First-principles data

| crystal | space group | case | theory | remark | substitution energy E$_{sub}$ [eV] |
|---|---|---|---|---|---|
| Ta$_2$GaC MAX phase | - | P incorporated on the C sublattice (PC), 1 in 8 | r²SCAN | doubtful | 2.36 |
| MgAu$_{14}$Cu | P4/mmm | Ag incorporated on the Au sublattice (AgAu) (site 4 of 5), 1 in 28 | HSE06 | - | 0.08 |